VBrCl (space group Cm), under 1 GPa; PBE+D3(BJ); lattice parameter a 5.986 angstrom; lattice parameter b 3.654 angstrom; lattice parameter c 5.878 angstrom; ρ 4.298 g/cm³; average nearest-neighbor distance 2.499 angstrom; d<sub>min</sub>(Cl–first shell) 2.463 angstrom
Al<sub>4</sub>RhRu<sub>3</sub> (space group P4/mmm), ordered P4/mmm structure with 33% unlike-atom pairs; rVV10; V/N 13.7 Å³ per atom
CdCaC<sub>2</sub>O<sub>6</sub> (space group R-3); DFT (PBEsol); reciprocal of the direction-averaged inverse hole effective mass 1.944 m0
In<sub>2</sub>NAs (space group P3m1); SevenNet-l3i5 (machine-learned potential); formation energy 0.12 eV per atom
CrPdOSe (space group Cm), +3.38% shear strain between [010] and [100]; LAK; electronic density of states near the Fermi level (within about 0.4 eV) 0.443 states/eV per atom; highest spin moment of any atom 2.755 μB
CrTi<sub>2</sub>N<sub>3</sub> (space group P-3m1), under +6.75% shear between [1-100] and [0001]; DFT (PBEsol); theoretical energy gap 0.00 eV
PdAu3 (space group P-6m2); DFT (PBEsol); C<sub>13</sub> 132.7 GPa; C<sub>33</sub> 246.9 GPa; C<sub>44</sub> 25.74 GPa; Poisson's ratio (Hill) 0.404; polycrystalline longitudinal sound velocity 3.605 km/s; speed of sound (shear waves, polycrystal) 1.446 km/s
RuTiCa<sub>2</sub>O<sub>6</sub> (space group P4/mmm); DFT (PBEsol); V/N 11.4 Å³ per atom